DFT results

Crystal; Symmetry; Case; Functional; Result; experiment
Lu3AlO6; Cmc2_1, no. 36; +3.6% (100) biaxial strain; HSE06+BSE; RI at 589 nm (incl. excitons) 2.015; -
NaLiHfTeO6; R3; -; DD-PBE0; "calculated smallest direct gap 6.282 eV; median optical transition energy 12.69 eV"; -
ordered TiIn0.5Al0.5; P4/mmm, no. 123; -; PBEsol; elastic Debye temperature θD 434.9 K; -
Ga7As4Sb3; R3, no. 146; -; LDA; volume 25 Å³/atom; -
Au2WS4; I-42m; -; rev-vdW-DF2; "second-order elastic constant C13 14.10 GPa; second-order elastic constant C33 25.61 GPa; second-order elastic constant C44 13.30 GPa; Poisson's ratio (Hill) 0.241"; -
CoPdNi4; C2/m, no. 12; -; r2SCAN; "N(E) within ~0.2 eV of EF 0.988 states/eV per atom; spin polarization near the Fermi level -71.79 %; maximum spin magnetic moment on a single atom 2.043 μ_B"; -
TiNb2Si2C5; P3m1; -; r2SCAN; volume 12 Å³/atom; -
Nb4ZnC2As; P-6m2, no. 187; -0.75% (0001) biaxial strain; MACE-MPA-0 (machine-learned potential); volume 15 Å³/atom; -
Ba2Li6In; P-3m1, no. 164; -; HSE06; volume 29 Å³/atom; -
MoN; Pnma; -1.6% uniaxial strain along [001]; r2SCAN; "lattice parameter a 5.659 Å; unit-cell edge length b 2.863 Å; c-axis length 4.941 Å; theoretical density 9.122 g/cm³; average distance from each atom to its closest neighbor 2.149 Å; minimum distance from Mo to its nearest neighbors 2.149 Å"; unstrained MoN (hexagonal): density 9.18 g/cm³ (theoretical density)
ZrWNbC3; P3m1; -; WC; N(E) within ~0.2 eV of EF 0.359 states/eV per atom; -
Ba2CoAuN2; Pmmm, no. 47; -; MACE-MPA-0 (machine-learned potential); volume 21 Å³/atom; -
Ir4Mg3Si; I4/mmm, no. 139; lattice fixed to that of Ir4Zn3Si; HSE06; bulk modulus B0 240 GPa; -
W4S3Se5; Pm; -0.8% biaxial strain in the (001) plane; HSE06@PBE; calculated electronic band gap 1.4 eV; -
WMnFeGa; F-43m, no. 216; -; PBEsol; "N(E) within ~0.2 eV of EF 0.156 states/eV per atom; average band velocity magnitude at EF 3.082 10⁵ m/s; Hill-averaged shear modulus GH 135.1 GPa; E_VRH 347.6 GPa; second-order elastic constant C11 429.8 GPa; second-order elastic constant C12 192.7 GPa"; -
chalcopyrite MgGeP2; -; -; PBEsol; "threshold energy for strong absorption (10 per micrometer) 2.133 eV; R at 589 nm 40.44 %; real refractive index (589 nm) 4.463; extinction coefficient at 589 nm 0.360; real refractive index (193 nm) 1.521; extinction coefficient at 193 nm 2.555"; -